DFT results

orthorhombic Bi2 Ca1 Nb1 O8 in Cmmm / GGA-PBEsol / density of electronic states g(E) within roughly 0.4 eV on either side of the Fermi level: 0.164 states/eV per atom / Hill shear modulus: 63.64 GPa / modulus of elasticity (Hill average): 165.7 GPa / Poisson's ratio (Voigt–Reuss–Hill average): 0.302 / aggregate compressional wave velocity VP: 5.740 km s⁻¹ / aggregate shear-wave velocity VS: 3.059 km s⁻¹
orthorhombic Cd1 F8 Mg3 in Cmmm / HSE06 / calculated largest eigenvalue gap in the neighborhood of the Fermi level: 6.954 eV / calculated gap between the highest occupied and lowest unoccupied levels: 6.954 eV
Al1 Na1 P2 Se6, point defect As_P in a sheet, As doping level: 25% / HSE06 / calculated largest eigenvalue gap in the neighborhood of the Fermi level: 2.897 eV / calculated gap between the highest occupied and lowest unoccupied levels: 2.897 eV
monoclinic As2 Na1 Pb2 Rb1 in Cm / GGA-PBEsol / Hill shear modulus: 12.80 GPa / modulus of elasticity (Hill average): 32.48 GPa / Poisson's ratio (Voigt–Reuss–Hill average): 0.269 / aggregate compressional wave velocity VP: 2.609 km s⁻¹ / aggregate shear-wave velocity VS: 1.466 km s⁻¹ / Debye temperature derived from elastic moduli: 154.2 K
hexagonal Mn3 Sn1 in P63/mmc, (0001)-oriented surface, thickness t = 4.2 Å / GGA-PBEsol / surface formation energy: 1.9 J m-2
RuPt4NiGe4 in Amm2, neutral Pt vacancy (site 2 of 2), 30-atom cell / r²SCAN / average outward movement of the atoms coordinating the defect site: -0.056 angstrom / maximum displacement of a host atom from its unrelaxed position: 0.210 angstrom
tetragonal Ni2 Si2 Zr1 in I4/mmm, point defect Pd_Zr, site fraction 1/5 / BLYP / density of electronic states g(E) within roughly 0.4 eV on either side of the Fermi level: 0.573 states/eV per atom
spinel Ni2GeO4 / mBJ / largest single-site spin moment (m_max): 1.780 μB [measured: ordered moment 2.2 μB (cubic, for Ni, 4.2 K)]
monoclinic Fe1 S5 U2 in C2/c, point defect As_S (3-fold site), site fraction 1/20 / GGA-PBEsol / substitution energy E_sub: 1.5 eV
orthorhombic Mg1 Mn4 Se6 Zn1 in Amm2 / r²SCAN / mean atomic volume: 24 Å3/atom
tetragonal Al1 Cu1 Rh2 in P4/mmm, point defect Cu_Rh⁰, 32-atom host supercell / GGA-PBEsol / density of electronic states g(E) within roughly 0.4 eV on either side of the Fermi level: 0.765 states/eV per atom
tetragonal Al3 As2 Ga3 P4 in P-4m2, point defect V_Al⁰ (next to 4 P), relative to the pure elements, supercell of 24 atoms / r²SCAN+D4 / E_form: 5.4 eV
TiAl3 in I4/mmm, Pt substituting for Al (site 4 of 5), 4.17% Pt / GGA-PBEsol / density of electronic states g(E) within roughly 0.4 eV on either side of the Fermi level: 0.468 states/eV per atom
KAuCdS2 in P2/c, (010) surface, 5.3 Å film / HISS / calculated minimum vertical band gap: 3.422 eV
Au5Ga2Sn2 in P-1 / HSE06 / density of electronic states g(E) within roughly 0.4 eV on either side of the Fermi level: 0.282 states/eV per atom
orthorhombic Au2 Ba1 Ca2 in Cmc21, (010)-oriented surface, thickness t = 14.6 Å / r²SCAN / workfunction: 2.7 eV